First-principles data

CoCu2In intermetallic (P4/mmm, No. 123) was studied in DFT (LDA), where its ΔEf equals 0.1 eV atom⁻¹. Within DFT (LDA), Ti4GaC2Se (P-6m2) is found to have a ΔEf of -1.0 eV atom⁻¹. KBC (P63/mmc) was studied in DFT-HSE06, where its ΔEf equals 0.3 eV atom⁻¹. the tantalum niobium nitride TaNb2N3 (Cm, No. 8) was studied in PET-OMAD-S (machine-learned potential), where its ΔEf equals -1.4 eV atom⁻¹. HfW2VC4 (P4/mmm) was studied in DFT-r2SCAN, where its ΔEf equals -0.3 eV atom⁻¹. HfZrSe3Te (P3m1) was studied in rev-vdW-DF2, where its ΔEf equals -1.3 eV atom⁻¹. MgCdSe2 (P4/mmm) was studied in RPA@r2SCAN, where its ΔEf equals -1.1 eV atom⁻¹. Within DFT-r2SCAN, SrNiSn3 (I4mm) is found to have a ΔEf of -0.4 eV atom⁻¹. Au2In2Sb (P-3m1) was studied in r2SCAN+D4 (remark: doubtful: it includes the strain energy of another functional's geometry), where its ΔEf equals -0.1 eV atom⁻¹. ZrNb3CN3 (Amm2, No. 38) was studied in TM, where its ΔEf equals -1.2 eV atom⁻¹. CoPt intermetallic (Pmma, No. 51) was studied in PET-OMat-S (machine-learned potential) (remark: not the ground state), where its ΔEf equals -0.1 eV atom⁻¹. Experimentally, CoPt (P4/mmm) has a formation enthalpy of -26.8 kJ/mol (ordered). Within DFT-r2SCAN, Mg4AlSn intermetallic (P4/mmm, No. 123) is found to have a ΔEf of 0.0 eV atom⁻¹. Within DFT-r2SCAN, Na4GaICl4 (C2/m, No. 12) is found to have a ΔEf of -1.7 eV atom⁻¹. Within PET-OMat-S (machine-learned potential), Ta2VFe3 (R-3m) is found to have a ΔEf of -0.2 eV atom⁻¹. In5AlP4As2 (P3m1, No. 156) was studied in PET-OMat-S (machine-learned potential), where its ΔEf equals -0.3 eV atom⁻¹. Hf2Ir intermetallic (I4/mcm, No. 140) was studied in rev-vdW-DF2 (remark: doubtful: it includes the strain energy of another functional's geometry), where its ΔEf equals -0.7 eV atom⁻¹. the copper gallium scandium telluride Cu2GaScTe4 (I-4, No. 82) was studied in DFT-PBEsol, where its ΔEf equals -0.4 eV atom⁻¹. Within DFT-r2SCAN, Y2AsBi (P4/nmm, No. 129) is found to have a ΔEf of -1.0 eV atom⁻¹. Within PET-OMat-S (machine-learned potential), HfZrMoRh intermetallic (P4mm, No. 99) is found to have a ΔEf of -0.5 eV atom⁻¹. La2S2BrI (Pmm2, No. 25) was studied in r2SCAN+D3(BJ) (remark: doubtful: it relaxed to a cell whose proportions differ from the given one's by over 8%), where its ΔEf equals -2.4 eV atom⁻¹. Ga2BN2P (Imm2, No. 44) was studied in DFT-r2SCAN, where its ΔEf equals -0.5 eV atom⁻¹. Within MACE-MPA-0 (machine-learned potential), Ca2NiPtGa intermetallic (Imm2, No. 44) is found to have a ΔEf of -0.7 eV atom⁻¹. Within DFT-PBEsol, the palladium germanide Pd5Ge (C2/m, No. 12) is found to have a ΔEf of -0.3 eV atom⁻¹. CdGePAs (I2_12_12_1, No. 24) was studied in DFT (LDA) (remark: doubtful: it includes the strain energy of another functional's geometry), where its ΔEf equals -0.1 eV atom⁻¹. Within DFT-HSE06, In3AlAs2P2 (Fmm2) (remark: doubtful: it includes the strain energy of another functional's geometry) is found to have a ΔEf of -0.4 eV atom⁻¹. Within WC, the lithium bismuth sulfide Li3BiS4 (I-42m, No. 121) is found to have a ΔEf of -0.7 eV atom⁻¹. KCuS (P-6m2) was studied in PET-OMat-S (machine-learned potential), where its ΔEf equals -0.7 eV atom⁻¹. NiCuSn4 intermetallic (P4/mmm, No. 123) was studied in DFT-r2SCAN, where its ΔEf equals 0.0 eV atom⁻¹. In2Al2PAs3 (Cm) was studied in DFT-PBEsol, where its ΔEf equals -0.3 eV atom⁻¹. Ti2TaBi intermetallic (P4/mmm, No. 123) was studied in DFT-HSE06 (remark: doubtful: it includes the strain energy of another functional's geometry), where its ΔEf equals -0.1 eV atom⁻¹. Within PET-OMAD-S (machine-learned potential), NbMo intermetallic (Cmmm, No. 65) is found to have a ΔEf of -0.1 eV atom⁻¹. Ga2AlB2Sb5 (Cm, No. 8) was studied in DFT-r2SCAN, where its ΔEf equals 0.1 eV atom⁻¹.